reaction Si3H8* → SiH3SiH2* + SiH3* on Ni/Si-terminated NiSi(111) precovered with 1.9 (EtCp) per nm², 1.54 nm² cell by r²SCAN+rVV10//rev-vdW-DF2 (remark: not checked against measurements) -> reaction energy for separately adsorbed reactants and products -1.42 eV
Rh(001)/P4mm-PbZr$_{0.5}$Ti$_{0.5}$O$_{3}$(001)/Rh(001) junction in short circuit, 16 cation planes thick, ending in (Zr,Ti)O2 below and PbO above, ordered alloy, fcc Rh strained to fit the film, single domain, polarized away from the top interface, at the interface that the polarization points toward by r²SCAN+rVV10 (remark: not checked against measurements; the electrode is strained by up to 6.0%; an interface reacted) -> N$_{contacts}$/A for Ti(film)–Rh(electrode) 12.6 per nm², length of the shortest contact between titanium in the film and rhodium in the electrode 2.70 Å, average contact length d$_{avg}$ from titanium in the film to rhodium in the electrode 2.88 Å
Al$_{2}$O$_{3}$ (amorphous) on Ga$_{2}$O$_{3}$($\bar{2}$01) (β phase), O atom (bonded to 1 H at 0.97 Å and 3 Al at 1.97 to 2.02 Å; bonded to the added H; 0.9 Å into the amorphous Al2O3 from the interface) at interstitial H (charge +1; 0.5 Å into the amorphous Al2O3 from the interface) in a stack by HSE06 ΔSCF (remark: atoms' shifts narrowly missed their lab check; one small model of the interface; the glass has partly ordered) -> O 1s BE shift vs. the same atom without the defect 2.94 eV
InAlP2 (P-4m2) with Be on 6.25% of the Al sites (6.8×10²⁰ cm⁻³), ordered alloy, periodic array of neutral dopants, at the undoped r2SCAN lattice, no spin-orbit coupling by r2SCAN (remark: not checked against measurements) -> hole Fermi energy (E$_{v}$ − E$_{F}$) with the acceptors replaced by host atoms and their holes compensated by jellium 0.211 eV
Al$_{2}$Sc in Fd$\bar{3}$m, freestanding 0.36 nm (110) film, 3 atomic layers, both faces Al-terminated by r2SCAN (remark: magnetic here, unlike the bulk, perhaps spuriously) -> Fermi-level DOS per atom 0.542 states/(eV atom)
Ge in Fd$\bar{3}$m, substitutional As on the Ge site at the 90° Shockley partial dislocation, Burgers vector 1/6⟨112⟩, line along ⟨110⟩, glide plane (111), core structure: glide set, with the single-period reconstruction, one defect per 16.1 Å of line by r2SCAN (remark: this method missed its lab check in Si) -> binding energy to the dislocation (positive = attractive) for a mid-gap Fermi level, charge state -1 at the core and +1 in the bulk 0.49 eV, segregation energy to the dislocation for charge state +1, sign chosen so that positive means attraction 0.22 eV
SiO2, recoiling Si atom, α-quartz structure, bonded to 4 O, 180-atom cell at 0 K, kicked about 3° off [0001], 42° from pointing at a bonded neighbour, on a line that passes 0.9 Å from the O atom 4.3 Å ahead, one trajectory after a recoil of 46.9 eV by r²SCAN molecular dynamics -> recoil atom kinetic energy after 3.77 fs 37.26 eV, recoil atom kinetic energy after 5.08 fs 32.96 eV, recoil atom kinetic energy after 7.19 fs 29.47 eV, recoil atom kinetic energy after 11.07 fs 26.94 eV, recoil atom kinetic energy after 16.87 fs 22.48 eV, recoil atom kinetic energy after 24.18 fs 16.86 eV
gaseous Hf(NMe2)3(OAc)⁺, doublet, cation of: (acetato)tris(dimethylamido)hafnium by ωB97X-D3(BJ) -> Hirshfeld charge on Hf 0.76 e, minimum Hirshfeld fragment charge q(NMe₂) of one dimethylamido ligand -0.01 e, max. Hirshfeld charge per NMe₂ ligand 0.36 e, Hirshfeld fragment charge, O₂CCH₃ -0.10 e, integrated spin density on the Hf atom (Hirshfeld partitioning) -0.01, lowest Hirshfeld spin population (N$_{α}$ − N$_{β}$) of one dimethylamido ligand 0.04
diffusion of the pair of substitutional Cl and a vacancy on N sites in bulk WC-type TaN by r2SCAN (remark: not checked against measurements; not relaxed in its magnetic state) -> E$_{m}$ 4.24 eV
fluorinated silicate glass (SiOF) containing 7 at.% F (Si$_{36}$F$_{8}$O$_{68}$ cell), reaction Si-O + HBr → Si-Br + H-O of one molecule with one Si-O bond, at one 1.62 Å bond picked for a low transition state, with the attacked Si bonded to 1 F and 3 O, and the leaving O to 2 Si at an angle of 133° to the bond by r²SCAN+rVV10 (remark: barely checked against measurements; the glass is a bond-switching model; probably about 0.2 eV too low, to judge by coupled cluster on molecules) -> E$_{TS}$ (vs. free gas + empty glass) 0.95 eV, barrier to reaction from the molecule's energetically most favourable state beside the bond 1.33 eV
solid Fe(C5H4I)(C5H5) (C5H4I has SMILES Ic1cc[cH-]c1), molecular crystal, space group Pc, 4 formula units per primitive cell by PBE0-D4//rev-vdW-DF2 (remark: the same calculation in rev-vdW-DF2 missed its lab check on differences between like compounds) -> sublimation energy excluding zero-point and thermal contributions 87.2 kJ mol⁻¹, Δ$_{sub}$H at 298 K 82.5 kJ mol⁻¹, D4 vdW part of the vibrationless sublimation energy 93.5 kJ mol⁻¹
tetragonal P42/nmc ZrO$_{2}$ with Ge and Sn substituting 3.12% and 3.12% of the cations, respectively, stress-free, one quasi-random Zr30GeSnO64 cell by HSE06 (remark: not checked against measurements) -> calculated bandgap (counting any defect levels) 5.72 eV
freestanding (111)-oriented brookite (Pbca) TiO$_{2}$ film 4 cation layers thick, indexed on a 9.2 × 5.4 × 5.1 Å cell, with 7 H2O taken up on each face per 74 Å² cell by r²SCAN+rVV10 (remark: not checked against measurements) -> effective coordination number in cation layer 1 from the surface, averaged over both faces 5.6, effective coordination number in cation layer 2 from the surface, averaged over both faces 5.8
monoclinic HfO$_{2}$, fluorine–sulfur defect pair ($\mathrm{F_{O}}$–$\mathrm{S_{O}}$), in its lowest form at each charge by DD-r²SCAN (remark: the pair may not be bound; not checked against measurements) -> relaxation volume in charge state +3 with the Fermi level at the valence band maximum 7.2 Å³, relaxation volume at charge +3, Fermi level at the bottom of the conduction band 10.9 Å³, slope of defect formation energy vs. (001) biaxial tensile strain, charge state +3, Fermi level at VBM -195 meV/%, dE_f/dε (uniaxial stress ∥ [100], tensile ε > 0, q = +3, E$_{F}$ = E$_{VBM}$) 17 meV/%
gaseous HfCl3(O2CH), name: trichloro(formato)hafnium by binary-encounter-Bethe (BEB) theory on G0W0 levels//ωB97X-D3(BJ) (remark: not checked against measurements) -> total ionisation cross section σ$_{ion}$ for 100 eV electrons 18.0 Å², total ionisation cross section σ$_{ion}$ for 200 eV electrons 14.5 Å², total ionisation cross section σ$_{ion}$ for 500 eV electrons 8.58 Å², total ionisation cross section σ$_{ion}$ for 1000 eV electrons 5.22 Å²
O grain-boundary diffusion in the (10$\bar{1}$1)[1$\bar{2}$10] symmetric tilt GB of HCP Ti by PBEsol (remark: the same calculation in r2SCAN missed its lab check) -> activation energy for migration of interstitial O along [1$\bar{2}$10] 1.89 eV, activation energy for migration of interstitial O along [10$\bar{1}$$\bar{2}$] 2.08 eV
wurtzite AlN in P63mc, Mg on Al's site next to Sc on Al's site, charge 0, spin 1/2, about Cs symmetry, nucleus: Sc with 4 N at 2.04 to 2.05 Å, part of the defect, 4.98 Å from the atom with the most spin by PBEsol on HSE06 geometries (remark: transition-metal guests' couplings missed their lab check) -> ⁴⁵Sc isotropic hfc constant 12.1 MHz, ⁴⁵Sc dipolar hyperfine coupling constant T (A$_{∥}$ = a$_{iso}$ + 2T) 3.46 MHz
ordered Hf$_{0.5}$Zr$_{0.5}$O$_{2}$ in Pc, lanthanum–tantalum defect pair ($\mathrm{La_{Hf}}$–$\mathrm{Ta_{Hf}}$), polar orthorhombic phase, Hf and Zr in alternate (001) planes, charge -1, spin 1/2, about C1 symmetry, nucleus: Zr with 7 O at 2.04 to 2.26 Å, 3.45 Å from the atom with the most spin by r²SCAN on HSE06 geometries (remark: hardly checked against measurements for such a metal; the isotropic part is numerically unsure by about 3 MHz; the isotropic part lacks core polarization; in a test radical the isotropic part was over 25% off the all-electron value) -> isotropic hyperfine parameter a for zirconium-91 -6.41 MHz
F-terminated amorphous Al$_{2}$O$_{3}$ (7.2 F nm⁻²), reacted CF2 (split into CF (on Al and O) and F (on Al)), coverage 0.90 per nm² by r²SCAN on r²SCAN+rVV10 geometries (remark: one small patch, and a learned potential made the glass; the surface is metastable, as it has a lower form; other products may be lower) -> E$_{vac}$(with adsorbate) − E$_{vac}$(without adsorbate) 0.42 eV
amorphous In-Ga-Zn oxide (In:Ga:Zn = 1:4:1), O atom (bonded to 2 In and 2 Ga; 3.10 Å from the defect) at an O vacancy (charge 0; the missing O was bonded to 1 In, 2 Ga and 1 Zn; nearest metals Ga at 1.5 Å, Zn at 1.8 Å, In at 2.3 Å, Ga at 2.8 Å and Zn at 3.1 Å) by LAK on r²SCAN geometries (remark: such values missed their lab check; a learned potential made the glass) -> nuclear quadrupole coupling constant C_Q of ¹⁷O -1.22 MHz
S vacancy near the interface of amorphous SiO$_{2}$ on monolayer MoS$_{2}$, 1.5 Å into the monolayer MoS2 from interface 1, at a site bonded to 3 Mo, Fermi level at the VBM of monolayer MoS2, against orthorhombic S8 by r²SCAN+rVV10 (remark: one site in one model; not checked against measurements) -> defect formation energy in charge state 0 3.01 eV
the gas-phase dissociative ionization e⁻ + Ni(OH)(dmamp) → Ni(OH) + dmamp⁺ (rearranged) + 2 e⁻, dmamp: 1-dimethylamino-2-methyl-2-propoxo by B2GP-PLYP-D3(BJ)//ωB97X-D3(BJ) (remark: not checked against measurements; spin-contaminated; an electronic state is unsure) -> thermochemical threshold at 0 K 9.58 eV
SiO$_{2}$/Si(110) interface, O atom (bonded to 2 Si at 1.62 to 1.66 Å with an angle of 136°; 3.8 Å from the defect's centre; 0.2 Å into the amorphous SiO2 from the interface) at interstitial H (charge -1; 1.3 Å into the amorphous SiO2 from the interface) in a stack by HSE06 (remark: one small model of the interface) -> oxygen partial atomic charge (IAO scheme, ground state) -0.91 e
β-Si$_{3}$N$_{4}$(0001) surface terminated with 6.0 NH$_{2}$ and 6.0 NH per nm², band of the scissor of NH2 bonded to Hf (mixed with the scissor of NH2 bonded to Hf and Si; 2 modes per cell) at the reacting site after the step N-HfCl2(NH2)* + NH3 → N-HfCl(NH2)2* + HCl (earlier: HfCl4 binds at N-H and loses Cl as HCl, then NH3 replaces the grafted group's Cl with NH2, releasing HCl), 1.5 nm² cell by r²SCAN+rVV10 (remark: such values missed their lab check in r2SCAN+rVV10; the product may have lower forms) -> intensity-weighted harmonic frequency ΣI_iω_i/ΣI_i 1541 cm-1, harmonic frequency ω of the deuterated analog (D for H) 1140 cm-1
GaAs(110) slab, initially bare, with O surface coverage of 2.2 atoms per square nanometre, reaction H2O(g) → O(surface) + H2(g), 1.35 nm² cell by rev-vdW-DF2//r²SCAN+rVV10 (remark: r2SCAN+rVV10 missed its lab check on metals; a rebuilt layer, which a real surface needn't reach) -> mean energy change of the reaction on going from zero to this coverage -0.10 eV
bare ruthenium (0001) substrate, band of the umbrella of CH3 bonded to O (one mode per cell) at the reacting site before the step OMe* → H2C=O* + H* (earlier: OMe is adsorbed alone), 1.0 nm² cell by r²SCAN+rVV10 (remark: not checked against measurements) -> per-cell infrared absorption intensity for light polarized normal to the surface 0.6 km/mol
the aqueous oxidation of the Cd-Te bond of Cd(OH)(H2O)2-TeH (a cluster model of CdTe) by Br2, 3 further explicit waters, etchant at 1 mol/L, multistep oxidation by ωB97M-V/C-PCM//B3LYP-D4 (remark: this method missed its lab check; rough, as its top isn't a saddle; the metal has fewer neighbors than in many solids, so may react far more easily than its film; the metal may hold too few waters; ωB97M-V's barriers on metals are below measured ones) -> effective activation Gibbs energy at 25 °C (maximum rise above the lowest preceding minimum, reactants included) 10.3 kJ mol⁻¹, log10(k$_{Eyring}$/s⁻¹) per bond at 25 °C with 1 mol/L etchant 11.0
In-Zn-O in the amorphous phase (In:Zn at. ratio 1:1), O atom (neighbours Zn at 1.91 Å (which has 4 O), Zn at 1.91 Å (4 O), In at 2.11 Å (5 O); 3.05 Å from the defect) at interstitial H (charge -1; as H on metal; nearest metals Zn at 1.6 Å, Zn at 1.7 Å, In at 3.3 Å, Zn at 3.5 Å and In at 3.6 Å) by HSE06 on r²SCAN geometries (remark: such values missed their lab check; a learned potential made the glass; usually not the lowest form at this charge) -> nuclear quadrupole coupling constant C_Q of ¹⁷O 4.76 MHz, EFG tensor asymmetry 0.49
Ga(OH)$_{2}$(H$_{2}$O)-PH$_{2}$ cluster (model of GaP) at the intermediate of its aqueous Ga-P bond cleavage by water, 6 further explicit waters, in pure water, hydrolysis; at this point: with the bond whole and no new group other than water on the metal by B3LYP-D4/C-PCM -> Ga(central)–P(leaving) bond length 2.731 Å
amorphous In-Ga-Zn oxide (In:Ga:Zn = 10:1:1), In atom (neighbours O at 2.03, 2.07, 2.14, 2.21 and 2.28 Å; nearest metal In at 3.08 Å; 2.16 Å from the defect) at an O vacancy (charge +2; the missing O was bonded to 4 In; nearest metals In at 2.1 Å, In at 2.2 Å, In at 2.5 Å, In at 2.6 Å and Zn at 3.4 Å) by r2SCAN (remark: such values missed their lab check, which had only other elements; a learned potential made the glass) -> ¹¹⁵In nuclear quadrupole coupling constant (C_Q) -322 MHz, EFG tensor asymmetry 0.67
a-InGaZnO$_{4}$ (6.9 OH/nm²), band of the Al-O stretch of O bonded to Al, In and Zn (mixed with the Zn-O stretch of O bonded to Al, In and Zn; the higher in wavenumber of 2 such; one mode per cell) at the reacting site after the step O-H* + O-AlCl2* → (O)2AlCl* + HCl (earlier: AlCl3 monomer binds at O-H and loses Cl as HCl), 1.2 nm² cell by r²SCAN+rVV10 (remark: not checked against measurements; one small patch, and a learned potential made the glass; other bonds also changed, which the equation doesn't show; the product may have lower forms) -> per-cell infrared absorption intensity for light polarized normal to the surface 54 km/mol
CH$_{3}$CH$_{2}$O/Mo(110) with 2.3 EtCp nm⁻² preadsorbed, 1.75 nm² cell by RPBE//rev-vdW-DF2 (remark: the same calculation in rev-vdW-DF2 missed its lab check on clean surfaces) -> formation energy taking CH$_{4}$(g), H$_{2}$O(g) and H$_{2}$(g) as reference states 1.55 eV